Computed values

## non-crystalline InGaZnO$_{4}$, Zn atom (bonded to 5 O; to 4 O without the defect; 3.82 Å from the defect) at an O vacancy holding one H (charge -1; as H on metal; the missing O was bonded to 2 In and 2 Zn; nearest metals Zn at 1.8 Å, Zn at 2.0 Å, In at 2.1 Å, In at 2.6 Å and Zn at 3.8 Å)
DFT-r2SCAN results
remark: not checked against measurements; a learned potential made the glass; it may ionize in a larger cell; metals trap two of the electrons, and in HSE06 such forms are almost never as stable as charge +1; without the cell's charged background, about 0.2 eV higher per unit of positive charge; with the core hole its sign may differ
initial-state Zn 1s core-level binding energy shift relative to the Zn average in the defect-free film: -0.15 eV
Zn 1s binding energy shift in the initial-state approximation, relative to the same atom without the defect: -0.08 eV

## a-InZnO (In:Zn = 1:2), Zn atom (bonded to 3 O and 1 H; to 4 O without the defect; 1.63 Å from the defect) at an O vacancy holding one H (charge -1; as H on metal; the missing O was bonded to 3 Zn; nearest metals Zn at 1.7 Å, Zn at 1.7 Å, Zn at 2.8 Å, Zn at 3.1 Å and In at 3.1 Å)
DFT-r2SCAN results
remark: not checked against measurements; a learned potential made the glass; it may ionize in a larger cell; metals trap two of the electrons, and in HSE06 such forms are almost never as stable as charge +1; includes a lasting rearrangement of the glass; without the cell's charged background, about 0.2 eV higher per unit of positive charge; with the core hole its sign may differ
initial-state Zn 1s core-level binding energy shift relative to the Zn average in the defect-free film: 0.33 eV
Zn 1s binding energy shift in the initial-state approximation, relative to the same atom without the defect: 0.17 eV

## a-In–Ga–Zn–O with cation ratio In:Ga:Zn = 2:1:3, Zn atom (bonded to 5 O; 3.95 Å from the defect) at an O vacancy (charge 0; the missing O was bonded to 1 In and 3 Zn; nearest metals In at 1.4 Å, Zn at 1.9 Å, Zn at 2.0 Å, Zn at 2.2 Å and Zn at 3.2 Å)
DFT-r2SCAN results
remark: not checked against measurements; a learned potential made the glass; with the core hole its sign may differ
initial-state Zn 1s core-level binding energy shift relative to the Zn average in the defect-free film: -0.49 eV
Zn 1s binding energy shift in the initial-state approximation, relative to the same atom without the defect: 0.01 eV

## a-InZnO (In:Zn = 1:1), Zn atom (bonded to 4 O; 2.32 Å from the defect) at an O vacancy holding one H (charge +1; as H on metal; the missing O was bonded to 2 In and 2 Zn; nearest metals Zn at 1.9 Å, In at 2.1 Å, In at 2.2 Å, Zn at 2.3 Å and Zn at 3.0 Å)
DFT-r2SCAN results
remark: not checked against measurements; a learned potential made the glass; without the cell's charged background, about 0.2 eV higher per unit of positive charge; with the core hole its sign may differ
initial-state Zn 1s core-level binding energy shift relative to the Zn average in the defect-free film: 0.35 eV
Zn 1s binding energy shift in the initial-state approximation, relative to the same atom without the defect: -0.05 eV